Calculated properties

| compound | space group | system | theory | remark | result | experiment |
|---|---|---|---|---|---|---|
| slab model of the antipolar orthorhombic Pbca Hf0.5Zr0.5O2 (010) surface (free-standing, 6 cation layers) | - | bare slab biaxially strained by +1.5%, Hf and Zr on alternating cation planes, indices based on a 10.0 × 5.2 × 5.1 Å unit cell | PBEsol on r2SCAN+rVV10 geometries | not checked against measurements; it may have no barrier to the lower form; only metastable | surface energy (mean of both faces, relative to the equally strained crystal) 1.55 J/m²; energy relative to the bulk monoclinic (P21/c) phase without strain 482.7 meV per cation; magnitude of the difference between its faces' vacuum levels 0.03 eV | - |
| 10-cation-layer free-standing (0001) slab of hexagonal wurtzite GaN (P63mc) | - | (2×2) cell, OH⁻(ads) on the (+) face, H⁺(ads) on the (−) face, 3 of each per 35 Å² | one-shot HSE06 on r2SCAN+rVV10 orbitals and geometries | not checked against measurements | surface energy (mean of both faces, relative to the crystal and free H2O at 0 K) 0.29 J/m²; energy relative to the bulk wurtzite (P63mc) phase and free H2O at 0 K 32.3 meV per cation | - |
| MoSi2 | - | (3 3 -2) surface, C11b structure, unreconstructed, vicinal to (110), second lowest-energy edge termination in PBEsol at midway chemical potentials, whose least coordinated atom is Si with 5 neighbours, stoichiometric | PBEsol | not checked against measurements | surface energy 2.62 J/m² | - |
| Co | P6_3/mmc | (30-34) surface plane, unreconstructed stepped surface, (10-11) terraces with closely spaced top two planes, PBEsol minimum-energy edge termination with 7-fold coordinated Co as its least coordinated atom | LDA on rescaled PBEsol geometries | not checked against measurements | surface energy 3.21 J/m² | Co (Fm-3m): mean surface energy 1.95 J/m² (solid-vapour, near melting point) |
| freestanding anatase-phase (I41/amd) TiO2 nanosheet with (101) faces and 4 cation layers | - | 2×1 (39 Å²), 1×[O ⟶ 2 Cl] on each face | r2SCAN on r2SCAN+rVV10 geometries | not checked against measurements | surface energy (mean of both faces, relative to the crystal and free HCl and H2O at 0 K) 0.32 J/m²; energy change from the bare film (per O replaced by 2 Cl, taking up HCl and giving off H2O, negative if favorable) -0.839 eV; magnitude of the difference between its faces' vacuum levels 0.00 eV | - |
| free-standing rutile (P42/mnm) GeO2(110) slab with 4 cation layers | - | 2×1 slab, coverage of 2 HF per 36 Å² on each face | PBEsol on r2SCAN+rVV10 geometries | not checked against measurements | surface energy (mean of both faces, relative to the crystal and free HF at 0 K) -0.33 J/m²; energy relative to the bulk rutile (P42/mnm) phase and free HF at 0 K -91.3 meV per cation; energy change from the bare film (per HF taken up, negative if favorable) -1.482 eV | - |
| TiN | Fm-3m | (7 11 9) surface, unreconstructed, vicinal to Ti-ended (111), lowest-energy edge termination in PBEsol at midway chemical potentials, whose least coordinated atom is Ti with 3 neighbours, with 1 more N atom per period than the crystal and its terraces would have | PBEsol | not checked against measurements | surface energy (chemical potentials midway between the pure elements' limits) 3.60 J/m² | - |
| free-standing α-Ga2O3(10-10) slab (corundum, R-3c) with 10 cation layers | - | Miller indices referred to a 5.0 × 5.0 × 13.4 Å cell, 3 H2O adsorbed per 67 Å² surface cell on each side | r2SCAN+rVV10 | this method missed its lab check | surface energy (mean of both faces, relative to the crystal and free H2O at 0 K) 0.68 J/m²; energy change from the bare film (per H2O taken up, negative if favorable) -1.887 eV | - |
| a free-standing (110) film of 6 cation layers cut from tetragonal (P42/nmc) ZrO2 | - | indexed on a 3.6 × 3.6 × 5.2 Å cell, with 2 HF taken up on each face per 26 Å² cell | one-shot HSE06 on r2SCAN+rVV10 orbitals and geometries | not checked against measurements; it may have no barrier to the lower form; only metastable | surface energy (mean of both faces, relative to the crystal and free HF at 0 K) -0.92 J/m²; energy relative to the bulk monoclinic (P21/c) phase and free HF at 0 K -155.8 meV per cation | - |
| free-standing rutile (P42/mnm) SnO2(110) slab with 4 cation layers | - | peroxo groups on both faces, from 2 extra O on each per 43 Å², 2×1 cell | one-shot HSE06 on r2SCAN+rVV10 orbitals and geometries | not checked against measurements | surface energy (mean of both faces, relative to the crystal and free O2 at 0 K) 1.99 J/m²; energy relative to the bulk rutile (P42/mnm) phase and free O2 at 0 K 667.7 meV per cation; energy change from the bare film (per O added as a peroxide, taking up O2, negative if favorable) 1.041 eV; change in ionisation energy from the bare film (from the bulk band edge, mean of both faces) 0.22 eV | - |
| freestanding (111)-oriented nonpolar Pbcn HfO2 thin film with a thickness of 2 cation layers | - | indices based on a 4.9 × 5.7 × 5.2 Å unit cell, bare surfaces | one-shot HSE06 on r2SCAN+rVV10 orbitals and geometries | not checked against measurements; it may have no barrier to the lower form; only metastable | surface energy (mean of both faces) 1.33 J/m²; energy relative to the bulk monoclinic (P21/c) phase 1066.5 meV per cation | - |
| 2-cation-layer free-standing (0001) slab of hexagonal wurtzite AlN (P63mc) | - | 2×2 slab, F⁻ on the positive side and H⁺ on the negative side, each at a coverage of 3 per 33 Å² | one-shot HSE06 on r2SCAN+rVV10 orbitals and geometries | not checked against measurements | surface energy (mean of both faces, relative to the crystal and free HF at 0 K) -0.07 J/m²; energy relative to the bulk wurtzite (P63mc) phase and free HF at 0 K -38.7 meV per cation | - |
| P-3m1 hexagonal La2O3 (01-11) film, free-standing, 6 cation layers | - | Miller indices referred to a 3.9 × 3.9 × 6.1 Å cell, 2×1 surface cell, 8 H2O adsorbed per 55 Å² cell on each surface | r2SCAN on r2SCAN+rVV10 geometries | the same calculation in r2SCAN+rVV10 missed its lab check | surface energy (mean of both faces, relative to the crystal and free H2O at 0 K) -1.42 J/m²; energy change from the bare film (per H2O taken up, negative if favorable) -0.927 eV | - |